Computed values

CrCuTe4 (P2/m), -1.5% biaxial strain in the (100) plane; r2SCAN+rVV10; V/N 26 Å^3/atom
AuAg (Pmma); EAM (force field); V/N 17 Å^3/atom
Cd5SSe3Te (R3m), at 4 GPa; r2SCAN meta-GGA; V/N 27 Å^3/atom
BeZn<sub>2</sub>CdSeTe<sub>3</sub> (No. 6), at 8 GPa; DFT (PBEsol); V/N 23 Å^3/atom
Ru<sub>3</sub>Rh<sub>2</sub>Pt (No. 156); SevenNet-l3i5 (machine-learned potential); V/N 14 Å^3/atom
RbAgF2 (R-3m); vdW-DF2; V/N 26 Å^3/atom
RuAl<sub>3</sub> (No. 59); DFT (PBEsol); V/N 15 Å^3/atom
CsLuO<sub>2</sub> (No. 194); rMS-RPBEl; V/N 18 Å^3/atom
Al<sub>3</sub>GaGeSb<sub>2</sub>Te (No. 8); r2SCAN meta-GGA; V/N 28 Å^3/atom
Ti3C2N (I4/mmm); r2SCAN meta-GGA; V/N 10 Å^3/atom
In4NAs3 (R3m); PET-OMat-S (machine-learned potential); V/N 26 Å^3/atom
HfZr<sub>2</sub>Pd (No. 123); BLYP; V/N 21 Å^3/atom
TiZr<sub>3</sub>Pd<sub>2</sub> (No. 99); r2SCAN meta-GGA; V/N 19 Å^3/atom
Nb<sub>3</sub>Ta (No. 225); DFT (PBEsol); V/N 18 Å^3/atom
Ta<sub>4</sub>NiCo (No. 97); HSE06 hybrid DFT; V/N 15 Å^3/atom
Ti2Ru3 (I4/mmm); r2SCAN meta-GGA; V/N 14 Å^3/atom
V<sub>6</sub>WO<sub>12</sub> (No. 148); r2SCAN meta-GGA; V/N 10 Å^3/atom
ZrPt3Si2 (P6/mmm); BEEF-vdW; V/N 17 Å^3/atom
Hf<sub>2</sub>ZrTiN<sub>4</sub> (No. 187); r2SCAN+D3(BJ)-ATM+SOC; V/N 11 Å^3/atom
PdPtAgGa (No. 139); r2SCAN+D3(BJ)+SOC; V/N 15 Å^3/atom
Li<sub>2</sub>ThGeSeS<sub>3</sub> (No. 6); PET-MAD-S 1.6 (machine-learned potential); V/N 22 Å^3/atom
Ba<sub>2</sub>Cd<sub>2</sub>Au<sub>4</sub>ZnCu (No. 21); r2SCAN meta-GGA; V/N 24 Å^3/atom
CaCuRuGe2 (I-4m2); PET-OMat-S (machine-learned potential); V/N 18 Å^3/atom
Zr<sub>3</sub>S<sub>2</sub>Se<sub>2</sub>Te<sub>2</sub> (No. 156); vdW-DF3-opt1; V/N 25 Å^3/atom